DFT results

Compound; Space group; System; Method; Remark; top zone-centre optical mode [cm⁻¹]
intermetallic CoAuAg2; R3m; -; MACE-MPA-0 (machine-learned potential); without LO-TO splitting; 186
radium sulfide RaS2; C2/c; (001)-plane biaxial strain: +0.8%; PBEsol; without LO-TO splitting; 458
B2NP; P-4m2; -; r²SCAN; without LO-TO splitting; 988
rubidium zinc arsenide RbZnAs; P4/nmm; -; PBEsol; without LO-TO splitting; 210
barium lead selenide BaPbSe2; P63/mmc; -; HSE12+SOC; without LO-TO splitting; 171
Zn3Mg2SSe4; R3m; -; r²SCAN; without LO-TO splitting; 338
ordered Zr2Ge0.5Si0.5; I422; (100)-plane biaxial strain: -4.5%; PBEsol; without LO-TO splitting; 367
intermetallic Sc2ZrPdPt2; C2/c; (001)-plane biaxial strain: -1%; SevenNet-0 (machine-learned potential); without LO-TO splitting; 198
intermetallic TiNiPt5; P4/mmm; -; EAM (force field); without LO-TO splitting; 249
cadmium tin selenide CdSn3Se4; P4/mmm; -; HSE03; without LO-TO splitting; 147
intermetallic Mg5PdIn; P4/mmm; -; PBEsol; without LO-TO splitting; 268
intermetallic Ba2SrNa; Pmmm; -; PET-MAD-S 1.6 (machine-learned potential); "doubtful: it relaxed to a cell whose proportions differ from the given one's by over 8%; without LO-TO splitting"; 103